{"compound": "rhombohedral Ba2BiO6Ta", "method": "DFT (r2SCAN)", "conduction-band effective mass [m₀]": 0.56}
{"compound": "Al2KLiSb2", "space_group": "P-6m2", "method": "r²SCAN+rVV10", "conduction-band effective mass [m₀]": 0.44}
{"compound": "CuHfKSe4Zn", "space_group": "Ama2", "method": "r²SCAN+rVV10", "conduction-band effective mass [m₀]": 0.75}
{"compound": "Cd2SeBr2", "space_group": "I-4m2", "method": "DFT (r2SCAN)", "conduction-band effective mass [m₀]": 0.24}
{"compound": "CGaMgN3", "space_group": "P3m1", "method": "DFT (r2SCAN)", "conduction-band effective mass [m₀]": 0.36}
{"compound": "Cu3AsS4", "space_group": "Pmn21", "method": "DFT (r2SCAN)", "conduction-band effective mass [m₀]": 0.19}
{"compound": "S4W2Xe", "space_group": "P-6m2", "method": "r²SCAN+rVV10", "conduction-band effective mass [m₀]": 0.46}
{"compound": "Ge3As2Te6", "space_group": "R-3m", "method": "r²SCAN+rVV10", "conduction-band effective mass [m₀]": 0.12}
{"compound": "mixed-valence perovskite AuCsI3", "method": "DFT (r2SCAN)", "conduction-band effective mass [m₀]": 0.28}
{"compound": "CrNaTe2", "space_group": "P-3m1", "method": "r²SCAN+rVV10", "conduction-band effective mass [m₀]": 0.91}
{"compound": "CaMn2Sb2", "space_group": "P-3m1", "method": "DFT (r2SCAN)", "conduction-band effective mass [m₀]": 0.90}
{"compound": "β-SSn", "method": "DFT (r2SCAN)", "conduction-band effective mass [m₀]": 0.21, "experimental value": "SSn (orthorhombic, Pnma): electron mass = 0.45 m_e (density-of-states)"}